Simulation summary

At the LDA level, SrAu2Zn2 (space group No. 129) (remark: doubtful: it relaxed to a cell whose proportions differ from the given one's by over 8%) shows a DOS within ~0.2 eV of E_F of 0.486 states/eV per atom. According to HSE06, orthorhombic Ag3Sn ([010], [001] shear strain component = +1.5%) has a DOS within ~0.2 eV of E_F of 0.226 states/eV per atom, a strain energy per atom of 0.420 meV per atom and a shearing stress of 0.426 GPa. At the AM05 level, TiV2W (space group No. 71) shows a DOS within ~0.2 eV of E_F of 1.365 states/eV per atom and an avg. Fermi velocity v_F of 3.100 10⁵ m/s. According to HSE06, LaZnAl2Ga (space group No. 107) (with the lattice vectors of LaZnAl2Si) (remark: doubtful) has a DOS within ~0.2 eV of E_F of 0.167 states/eV per atom. At the TASK level, WMo2Ni2 (space group No. 107) (uniaxial ε_[001] = -2.4%, ε_⊥ = 0) shows a DOS within ~0.2 eV of E_F of 0.290 states/eV per atom. At the r²SCAN level, RuCoNi2Al4 (space group No. 38) shows a DOS within ~0.2 eV of E_F of 0.304 states/eV per atom, a spin polarization ratio near the Fermi energy of 32.59 % and a maximum local spin moment of 0.920 μ_B. At the r²SCAN level, In2Sn7 (space group No. 162) ((0001)-plane biaxial strain: +0.5%) shows a DOS within ~0.2 eV of E_F of 0.427 states/eV per atom and a mean in-plane stress σ_∥ (positive = tensile) of 0.514 GPa. According to rSCAN, TiWCSi (space group No. 160) has a DOS within ~0.2 eV of E_F of 0.702 states/eV per atom and an avg. Fermi velocity v_F of 3.895 10⁵ m/s. At the PBEsol level, Fe6SiN2 (space group No. 162) (P = 15 GPa) shows a DOS within ~0.2 eV of E_F of 0.918 states/eV per atom, a spin polarization ratio near the Fermi energy of -41.19 % and a maximum local spin moment of 1.217 μ_B. At the HSE06 level, Fe4PtPdNi2 (space group No. 65) shows a DOS within ~0.2 eV of E_F of 0.432 states/eV per atom, a spin polarization ratio near the Fermi energy of -55.17 % and a maximum local spin moment of 3.321 μ_B. According to HSE06, Co3Pd5 (space group No. 123) ((001)-plane biaxial strain: -1.5%) has a DOS within ~0.2 eV of E_F of 0.416 states/eV per atom, a spin polarization ratio near the Fermi energy of -46.83 % and a maximum local spin moment of 2.414 μ_B. At the r²SCAN+rVV10 level, Al4GaN4As (space group I-4m2) (+1.5% uniaxial strain along [001]) shows a DOS within ~0.2 eV of E_F of 0.103 states/eV per atom, a strain energy per atom of 1.210 meV per atom and an applied uniaxial stress (σ > 0 for tension) of 2.073 GPa. According to LDA, TaMnPt2 (space group No. 139) has a DOS within ~0.2 eV of E_F of 0.612 states/eV per atom, an avg. Fermi velocity v_F of 4.274 10⁵ m/s, a spin polarization ratio near the Fermi energy of -2.11 %, a maximum local spin moment of 2.349 μ_B, a magnetocrystalline anisotropy energy (positive for an easy axis) of -0.595 meV per atom and a uniaxial magnetocrystalline anisotropy constant K_u (positive for easy axis) of -6.677 MJ/m³. According to r²SCAN, Ag2AuIn (space group No. 123) has a DOS within ~0.2 eV of E_F of 0.272 states/eV per atom, an avg. Fermi velocity v_F of 13.00 10⁵ m/s, an isotropic shear modulus μ (Hill approximation) of 22.09 GPa, an aggregate Young's modulus Y (VRH) of 61.84 GPa, a C11 of 122.7 GPa and a C12 of 108.9 GPa. At the TM level, ZnSbP (space group No. 156) shows a DOS within ~0.2 eV of E_F of 0.347 states/eV per atom and an avg. Fermi velocity v_F of 9.245 10⁵ m/s. At the r²SCAN+SOC level, LaZnGe (space group No. 194) shows a DOS within ~0.2 eV of E_F of 0.606 states/eV per atom.